- CsRbHg₂F₈ (I4̄): HSE06 calculated least direct gap 2.15 eV, calculated band gap with spin-orbit coupling 2.08 eV
- Cd₂MnPuO₆ (R3̄): HSE06 calculated least direct gap 2.49 eV
- K₂ZnSi₄O₁₀ (P2₁2₁2₁): HSE06 calculated least direct gap 6.22 eV, calculated band gap with spin-orbit coupling 6.20 eV
- K₂BaCaCl₆ (P2₁/c): HSE06 calculated least direct gap 6.79 eV, calculated band gap with spin-orbit coupling 6.77 eV
- BaY₂S₄ (Cmcm): r²SCAN+rVV10 calculated least direct gap 1.87 eV
- Ba₂Ti₃Ru₄O₁₈ (P2₁/c): r²SCAN calculated least direct gap 0.65 eV
- Ca₂Pd₃O₈ (C2/m): HSE06 calculated least direct gap 2.97 eV, calculated band gap with spin-orbit coupling 2.82 eV
- CaFe₅O₇ (Cmcm): HSE06 calculated least direct gap 1.72 eV
- MgNiTi₂O₆ (R3): HSE06 calculated least direct gap 4.58 eV
- Li₂CdFeCl₆ (P1): HSE06 calculated least direct gap 3.79 eV
- C₁₆H₁₃IN₂S (P1̄): r²SCAN+rVV10 calculated least direct gap 2.79 eV, calculated band gap with spin-orbit coupling 2.52 eV
- AlPuO₃ (Pm3̄m): HSE06 calculated least direct gap 2.79 eV